{"formula": "YGeS", "sg": "I4/mmm, No. 139", "case": "Bi incorporated on the Ge sublattice (Bi_Ge), 1 out of 10", "xc": "TM", "electronic density of states near the Fermi level (within about 0.4 eV) [states/eV per atom]": 0.340}
{"formula": "Co6PdNi", "sg": "P3m1, No. 156", "xc": "r²SCAN+rVV10", "electronic density of states near the Fermi level (within about 0.4 eV) [states/eV per atom]": 0.827, "spin polarisation of the electronic states near the Fermi level [%]": -66.68, "maximum atom-resolved spin moment [μ_B]": 2.041}